{"compound": "symmetric tilt grain boundary in hcp Os with tilt axis [1-100] and grain boundary plane (11-23)", "method": "r2SCAN + Landauer transport", "remark": "this method missed its lab check; may not be converged", "RA product [fΩ m²]": 0.780, "⟨R⟩, average electron reflection probability [%]": 52.9, "Landauer conductance divided by cross-sectional area [×10¹⁵ S/m²]": 0.6784}
{"compound": "7.9 N atoms/nm² at the interface between CsCl-type IrAl(110) and CsCl-type IrAl(110)", "system": "listed from the bottom up, close-packed rows parallel", "method": "PBEsol + Landauer transport", "remark": "the same calculation in r2SCAN missed its lab check on sharp joins of pure metals; an idealized interface; a lower structure may exist", "RA product [fΩ m²]": 7.09, "⟨R⟩, average electron reflection probability [%]": 69.7, "Landauer conductance divided by cross-sectional area [×10¹⁵ S/m²]": 0.09819}
{"compound": "Ni-rich anti-phase boundary on the (1 1 1) plane with translation vector 1/2[1 -1 1] in NiAl (CsCl structure)", "method": "PBEsol + Landauer transport", "remark": "the same calculation in r2SCAN missed its lab check on pure metals' clean boundaries", "RA product [fΩ m²]": 0.283, "⟨R⟩, average electron reflection probability [%]": 23.4, "Landauer conductance divided by cross-sectional area [×10¹⁵ S/m²]": 0.8288}
{"compound": "Σ83 (735)[11-2] symmetric tilt grain boundary in rock-salt TaC", "method": "r2SCAN + Landauer transport", "remark": "this method missed its lab check on pure metals' clean boundaries; may not be converged", "RA product [fΩ m²]": 1.42, "⟨R⟩, average electron reflection probability [%]": 61.3, "Landauer conductance divided by cross-sectional area [×10¹⁵ S/m²]": 0.4316}
{"compound": "interlayer of oxygen (8 atoms/nm²) sandwiched between Si-terminated (111) surfaces of fluorite-structure NiSi2", "system": "listed from the bottom up, close-packed rows parallel, the two leads twinned", "method": "r2SCAN + Landauer transport", "remark": "this method missed its lab check on sharp joins of pure metals; an idealized interface", "RA product [fΩ m²]": 17.7, "⟨R⟩, average electron reflection probability [%]": 91.0, "Landauer conductance divided by cross-sectional area [×10¹⁵ S/m²]": 0.05154}
{"compound": "(013) TB in NiSi (MnP structure)", "method": "r2SCAN + Landauer transport", "remark": "this method missed its lab check on pure metals' clean boundaries", "RA product [fΩ m²]": 1.24, "⟨R⟩, average electron reflection probability [%]": 39.5, "Landauer conductance divided by cross-sectional area [×10¹⁵ S/m²]": 0.3181}
{"compound": "the fcc Ir(001) / 6.8 O atoms per nm² / fcc Ir(001) junction", "system": "listed from the bottom up, close-packed rows parallel", "method": "PBEsol + Landauer transport", "remark": "the same calculation in r2SCAN missed its lab check on sharp joins of pure metals; an idealized interface", "RA product [fΩ m²]": 0.389, "⟨R⟩, average electron reflection probability [%]": 44.2, "Landauer conductance divided by cross-sectional area [×10¹⁵ S/m²]": 1.137}
{"compound": "symmetric tilt grain boundary in hcp Ru with tilt axis [1-210] and grain boundary plane (20-27)", "method": "r2SCAN + Landauer transport", "remark": "this method missed its lab check; a lower structure may exist; may not be converged", "RA product [fΩ m²]": 0.492, "⟨R⟩, average electron reflection probability [%]": 46.4, "Landauer conductance divided by cross-sectional area [×10¹⁵ S/m²]": 0.9433}